First-principles data

G₀W₀@r²SCAN run on LiGaS2 (space group Pna21), gap: G0W0 finished: calculated smallest direct gap from G₀W₀, neglecting the electron–hole interaction = 4.95 eV
r²SCAN+rVV10 run on Ag8Hg3Sn4WSe16 (space group P1) finished: magnetic moment per atom = 0.00 μB/atom
r²SCAN run on Cu2MgSiSe2S2 (space group C2) finished: cell volume per atom = 20.2 Å^3/atom
r²SCAN run on U2Ru2Sn (space group P4/mbm) finished: maximum local moment m_max = 1.65 μ_B, magnetization = 0.38 T, magnitude of the spin polarization at the Fermi level = 48 %, E(lowest non-FM order) − E(FM) = 34 meV per magnetic atom
r²SCAN run on ordered W0.625Mo0.375 (space group P4/mmm) finished: B_0 = 303 GPa
r²SCAN run on MnIr5 (space group C2/m) finished: ρ_calc = 20.03 g/cc, energy relative to competing phases = 31 meV per atom, cohesive energy of the solid = 6.62 eV atom⁻¹, DOS at the Fermi level = 0.86 per eV per atom
r²SCAN+rVV10 run on Ba2NiZn (space group R3m) finished: magnetic moment per atom = 0.00 μB/atom
r²SCAN run on VMo2O6 (space group P42/mnm) finished: maximum local moment m_max = 1.14 μ_B, magnetization = 0.00 T, magnitude of the spin polarization at the Fermi level = 0.00 %, E(lowest non-FM order) − E(FM) = -21 meV per magnetic atom
r²SCAN+rVV10 run on Y2OBr2 (space group C2/m) (remark: the magnetic order is undecided) finished: magnetic moment per atom = 0.20 μB/atom
HSE run on Cd2Ge2As3P (space group C2) finished: calculated VBM–CBM gap = 0.82 eV
r²SCAN run on Bi12MnIn3O28 (space group P1), (1 0 3) slab (remark: may be polar) finished: γ_surf = 0.63 J/m2
an optimally tuned hybrid with spin-orbit coupling run on Li7O2BrCl2 (space group I4/mmm) finished: calculated VBM–CBM gap = 7.68 eV